{"compound": "hydroxylated α-Al2O3(0001), with 15.3 bridging OH per nm²", "system": "reaction O-H* + O-ZnEt* → (O)2Zn* + C2H6 (later ligand exchange; following O-H* + ZnEt2 → O-ZnEt* + C2H6; the grafted Zn is bonded to one O and two OH of the surface), 1.37 nm² cell", "method": "r2SCAN+rVV10", "Bader charge of the reacting O atom at the transition state [e]": -1.52, "Bader charge of the reacting H atom at the transition state [e]": 0.45, "Bader charge of the reacting Zn atom at the transition state [e]": 1.27, "Bader charge of the reacting C atom at the transition state [e]": -0.36}